Simulation summary

Bi3BO6 [Pnma] by r2SCAN shifted to the HSE06 gap → refractive index at long wavelengths 2.28, electronic permittivity 5.21, refractive index at 589 nm 2.39, birefringence at long wavelengths 0.076, birefringence at 589 nm 0.088, Abbe number 16
SrLaAgSe3 [Pnma] by r2SCAN+rVV10 shifted to the HSE06 gap → refractive index at long wavelengths 2.55, electronic permittivity 6.51, refractive index at 589 nm 2.77, birefringence at long wavelengths 0.034, birefringence at 589 nm 0.042, onset of direct absorption at 1 per μm 2.70 eV
SrHgRe2O8 [C2/m] by r2SCAN+rVV10 shifted to the HSE06 gap → refractive index at long wavelengths 1.86, electronic permittivity 3.46, refractive index at 589 nm 1.93, birefringence at long wavelengths 0.007, birefringence at 589 nm 0.008, Abbe number 16
NbS3 (niobium trisulfide) [P2_1/c] by r2SCAN+rVV10 shifted to the HSE06 gap → refractive index at long wavelengths 3.11, electronic permittivity 9.67, refractive index at 589 nm 3.44, birefringence at long wavelengths 0.487, birefringence at 589 nm 1.092, onset of direct absorption at 1 per μm 1.40 eV